First-principles data

When AgCo [#156] is calculated with PBEsol, the atomic orbital magnetic moment (most magnetic element) is 0.101 μB.
When MnAu2Sn [Fm-3m] is calculated with PBEsol, the atomic orbital magnetic moment (most magnetic element) is -0.006 μB.
We ran r2SCAN on CrPt4Ni3 [I4/mmm] (-3.6% uniaxial strain along [001], other dimensions held) (remark: doubtful) and found that its atomic orbital magnetic moment (most magnetic element) is 0.021 μB, its energy difference ΔE with respect to the unstrained lattice is 17.89 meV per atom and its longitudinal stress in uniaxial tension (+) or compression (−) is -12.01 GPa.
We ran PBEsol on GaMn2Ru [#123] (remark: not the ground state) and found that its atomic orbital magnetic moment (most magnetic element) is 0.025 μB.